First-principles data

* BiAsS3, 2D sheet, lattice fixed to that of BiSbS3: PBEsol CBM depth below vacuum 5.26 eV
* calcium tin oxide (CaSn3O4), 2D sheet: HSE06@PBE (remark: doubtful) CBM depth below vacuum 3.09 eV
* InS (indium monosulfide), 2D sheet, +4.5% uniaxial strain along the shortest lattice vector: PBE CBM depth below vacuum 4.90 eV
* HgPSe2S, sheet: HSE06@PBE CBM depth below vacuum 3.98 eV
* SbP (antimony phosphide), 2D sheet: r2SCAN+D3(BJ) (remark: doubtful) CBM depth below vacuum 3.82 eV
* Sn2S3Se, sheet: LAK (remark: doubtful) CBM depth below vacuum 5.02 eV
* ordered WS1.5Se0.5, 2D sheet, +2% equibiaxial in-plane strain: HSE06 (remark: doubtful) CBM depth below vacuum 4.26 eV
* Sn2ZrPtS4Se4, 2D sheet, +1.5% in-plane uniaxial strain perpendicular to the shortest lattice vector: r2SCAN CBM depth below vacuum 5.41 eV
* SnSe (tin selenide), 2D sheet, lattice fixed to that of GeSe: PBEsol CBM depth below vacuum 3.21 eV
* ScTeCl, 2D sheet: LDA CBM depth below vacuum 5.15 eV
* ScGe2SbSe5, sheet: PBE (remark: doubtful) CBM depth below vacuum 4.18 eV
* GeBiSbTe4, 2D sheet, +2% equibiaxial in-plane strain: HSE06@PBE (remark: doubtful) CBM depth below vacuum 5.09 eV
* InI (indium(I) iodide), 2D sheet, +0.8% equibiaxial in-plane strain: HSEsol CBM depth below vacuum 2.61 eV
* PbSeO3 (lead selenite), 2D sheet, -1.5% equibiaxial in-plane strain: PBE CBM depth below vacuum 1.80 eV
* GeSe2, sheet: HSE06 CBM depth below vacuum 4.10 eV
* ordered GeS0.5Se0.5, 2D sheet, +2% uniaxial strain along the shortest lattice vector: rev-vdW-DF2 CBM depth below vacuum 3.57 eV
* TiSn2S4Se2, 2D sheet: r2SCAN (remark: doubtful) CBM depth below vacuum 5.85 eV
* GaSbBr6, 2D sheet, +6% equibiaxial in-plane strain: PBEsol+D3(BJ) CBM depth below vacuum 4.76 eV
* W2MoS4Se2, 2D sheet: PBEsol (remark: doubtful) CBM depth below vacuum 4.11 eV
* tin zinc sulfide (SnZnS2), 2D sheet: HSE06@PBE (remark: doubtful) CBM depth below vacuum 4.09 eV
* As2Se3 (arsenic triselenide), 2D sheet: PBE CBM depth below vacuum 4.51 eV
* Bi2Te3, sheet: MS2 CBM depth below vacuum 4.40 eV
* Zn2PI, 2D sheet: PBEsol (remark: doubtful) CBM depth below vacuum 3.33 eV
* thallium oxide (Tl4O3), 2D sheet, +1% equibiaxial in-plane strain: HSE06@PBE CBM depth below vacuum 3.53 eV